First-principles data

crystal, space group, system, theory, remark, surface energy [J/m2]
Li4SSe, P4/mmm, "(101) surface, 13.4 Å film", vdW-DF2, doubtful: it includes the strain energy of another functional's geometry, 0.36
GaO, Imm2, "(110) surface, 5.8 Å film", SG4, doubtful: it includes the strain energy of another functional's geometry, 1.90
(110) InGaAlP3 surface, Cmc2_1, film 11.6 angstroms in thickness, DFT-r2SCAN, -, 0.77
(311) L12 PtNi3 surface, -, film 4.3 angstroms in thickness, HISS, doubtful: it includes the strain energy of another functional's geometry, 1.62